Computed values

MACE-MPA-0 (machine-learned potential) predicts that Ru<sub>2</sub>CoAl<sub>3</sub> (P-3m1) has a ΔH<sub>f</sub> of -0.65 eV atom⁻¹.
DFT-PBEsol gives a (110)-oriented surface of RuB (I4<sub>1</sub>md) (film thickness 9.0 Å) a density of states within about 0.2 eV of the Fermi energy of 0.765 states/eV per atom.
r²SCAN+SOC predicts that Mg<sub>3</sub>CuAl<sub>3</sub>Ge<sub>2</sub> (P-62m) has a ΔH<sub>f</sub> of -0.19 eV atom⁻¹.
DFT-PBEsol predicts that Ga2ScAlO6 (R3) has a mean clamped-ion dielectric constant of 4.272, a direction-averaged n(0) of 2.067 and an optical birefringence (extraordinary minus ordinary) of -0.039.
PBEsol+DMFT predicts that Pd<sub>3</sub>In (Pm-3m) has a maximum PM-phase persistent d-shell moment of 0.032 Bohr magnetons and a highest instantaneous on-site magnetic moment of the d electrons of 0.672 Bohr magnetons.
HSE06+D3 predicts that a free-standing 2D crystal of SnPt<sub>3</sub>S<sub>8</sub> (P2/m) (number of layers: 1) has a calculated minimum direct energy gap of 2.491 eV.
DFT-PBEsol predicts that Nb<sub>2</sub>MnPd (P4/mmm) has a bulk modulus of 213 GPa.
DFT-PBEsol gives Pt5CdP (P4/mmm) a density of states within about 0.4 eV of the Fermi energy of 0.451 states/eV per atom.
DFT-PBEsol gives Li3NbO4 (Pmn21) a bulk modulus of 56 GPa.
r²SCAN+D4 predicts that a free-standing 2D crystal of SiTe (Cmc2<sub>1</sub>) (2L) has an EA of 3.89 eV.
BEEF-vdW predicts that the (001) surface of MgIn8 (I4/mmm) (9.8 Å film) has a calculated band gap of 0.00 eV.
r²SCAN+D3(BJ) gives the (11-20) surface of Ti2PdN (R-3m) (5.9 Å film) a γ<sub>surf</sub> of 2.62 J/m^2.
DFT-r2SCAN predicts that UGeO4 (I41/a) has a total magnetic moment per atom of 0.33 μ_B/atom.
r²SCAN+rVV10 gives the (11-20) surface of Ti2CoNi2Si4 (P3m1) (7.7 Å film) a density of states within about 0.2 eV of the Fermi energy of 0.553 states/eV per atom.
DFT-PBEsol gives Ag<sub>4</sub>Au<sub>4</sub>Ga<sub>2</sub>Sb (C2/m) (remark: doubtful: the cell and its end members may not have kept one structure) an enthalpy of mixing ΔH<sub>mix</sub> from the C2/m end members Au<sub>8</sub>Ga<sub>2</sub>Sb and Ag<sub>8</sub>Ga<sub>2</sub>Sb of -31.70 meV per atom.
DFT-PBEsol predicts that a neutral O vacancy (next to 2 Ge) in SiGe3N4O2 (P1) (30-atom cell, from the pure elements) has a defect formation energy of 3.17 eV.
TM predicts that Nb substituting for Ta (site 3 of 3) in VTaC2 (P3) (1 in 9) (remark: doubtful: it includes the strain energy of another functional's geometry) has a ΔE<sub>sub</sub> of 0.09 eV.
DFT-HSE06 predicts that a neutral indium antisite on the gallium site (InGa) (site 3 of 3) in InGa<sub>6</sub>As<sub>7</sub> (I-4m2) (periodic cell with 28 atoms) has a calculated widest DOS gap near the Fermi level E<sub>F</sub> of 1.142 eV and a calculated HOMO-LUMO gap of 1.142 eV.
DFT-r2SCAN predicts that an antimony-on-phosphorus substitution (SbP) (site 1 of 2) in TiP-type ZrP (site fraction 1/16) has a ΔE<sub>sub</sub> of 2.69 eV.
BLYP gives a tin-on-indium substitution (SnIn) in ZrIr<sub>2</sub>In (I4/mmm) (site fraction 1/8) a density of states within about 0.4 eV of the Fermi energy of 0.279 states/eV per atom.
optB86b-vdW gives the (100) surface of YZrBi (I4/mmm) (8.5 Å film) a vacuum work function of 3.81 eV.
DFT-HSE06 predicts that an aluminum-on-silicon substitution (AlSi) in Ge<sub>5</sub>Si (P31m) (site fraction 1/6) (remark: doubtful: it includes the strain energy of another functional's geometry) has a ΔE<sub>sub</sub> of 0.38 eV.
DFT-r2SCAN predicts that a (010)-oriented surface of Hf<sub>2</sub>Co<sub>4</sub>Ga<sub>3</sub> (C2/m) (film thickness 8.6 Å) has a density of states within about 0.2 eV of the Fermi energy of 0.384 states/eV per atom, an electron spin polarization in an energy window around E<sub>F</sub> of 21.38 % and a largest atomic spin magnetic moment of 1.408 Bohr magnetons.
PBEsol+U gives Fe2O3 (R-3c) a density of states within about 0.4 eV of the Fermi energy of 0.009 states/eV per atom and a largest atomic spin magnetic moment of 4.482 Bohr magnetons. Measurements on it find an ordered moment of 4.9 μB (α, for Fe).
DFT-HSE06 gives a neutral Co vacancy (next to 4 B, 4 Co and 7 Fe) in Fe5Co3B4 (Cm) (36-atom cell, from the pure elements) (remark: doubtful: it includes the strain energy of another functional's geometry) a defect formation energy of 1.77 eV.
revTPSS gives an oxygen-on-nitrogen substitution (ON) in anti-ReO3-type Na<sub>3</sub>N (site fraction 1/8) (remark: doubtful: it includes the strain energy of another functional's geometry) a ΔE<sub>sub</sub> of -4.53 eV.
DFT-r2SCAN gives a neutral gallium vacancy (VGa) (site 2 of 4) in Ga<sub>7</sub>Al<sub>3</sub> (P-1) (periodic cell with 30 atoms) a mean radial shift ⟨Δr⟩ of the defect's first neighbours (negative if inward) of -0.086 Å and a maximum host-atom displacement Δr<sub>max</sub> of 0.177 Å.
DFT-r2SCAN predicts that a neutral tellurium vacancy (VTe) (next to 2 Sn and 1 Zr) in ZrSnTe<sub>4</sub> (Imma) (24-atom cell, μ<sub>i</sub> = μ<sub>i</sub>(pure element)) has a defect formation energy of 0.55 eV.
HISS gives a (001)-oriented surface of TiPt<sub>4</sub> (Imma) (film thickness 14.0 Å) a calculated band gap of 0.00 eV.
DFT-PBEsol gives NbV<sub>4</sub>W<sub>5</sub> (P4/mmm) (remark: without LO-TO splitting) a highest optical phonon frequency at Γ of 325 cm-1.
BLYP gives a (001)-oriented surface of IrAsTe (P2<sub>1</sub>3) (film thickness 9.2 Å) an EA of 4.31 eV.
r²SCAN+D3(BJ)-ATM predicts that a (100)-oriented surface of Zn<sub>6</sub>S<sub>5</sub>Te (C2) (film thickness 11.6 Å) has a VBM depth below vacuum of 5.88 eV.